Computed values

Task: estimate the LDA result for an In atom occupying a Ti lattice site in TiMoS2Se2 [P-6m2, no. 187] (1 in 4) (remark: doubtful: it includes the strain energy of another functional's geometry).
Answer: ΔE_sub 4.02 eV

Q: What does PBE+D3(BJ) give for a P atom occupying a N lattice site (site 3 of 6) in AlB5N6 [Cm, no. 8] (1 in 24) (remark: doubtful: it includes the strain energy of another functional's geometry)?
A: The ΔE_sub is 4.26 eV.

Q: What does LDA give for an Al atom occupying a Si lattice site (site 4 of 5) in SnSi5Ge6 [Pm, no. 6] (1 in 10) (remark: doubtful: it includes the strain energy of another functional's geometry)?
A: The ΔE_sub is 0.24 eV.

Q: What does LDA give for a Nb atom occupying a Ti lattice site in ordered Zr0.5Ti0.5O2 [C2/m, no. 12] (1 in 6) (remark: doubtful: it includes the strain energy of another functional's geometry)?
A: The ΔE_sub is 2.38 eV.

Q: What does LDA give for a Ga atom occupying a Sn lattice site (site 2 of 3) in HfSn3O8 [Pmmm, no. 47] (1 in 6) (remark: doubtful: it includes the strain energy of another functional's geometry)?
A: The ΔE_sub is 1.95 eV.

Task: estimate the PET-OMat-S (machine-learned potential) result for a Si atom occupying a P lattice site (site 3 of 3) in Ga3BP3Sb [Pmm2, no. 25] (1 in 12).
Answer: ΔE_sub 0.52 eV

Q: What does PBEsol give for an Al atom occupying a Sn lattice site (site 2 of 2) in ordered Sn0.75Ge0.25O2 [Cmmm, no. 65] (1 in 6) (remark: doubtful)?
A: The ΔE_sub is -1.38 eV.

Task: estimate the PBEsol result for an As atom occupying a Te lattice site (3-fold site) in a sheet of GeIn2Te4 (1 in 16) (remark: doubtful).
Answer: ΔE_sub 0.99 eV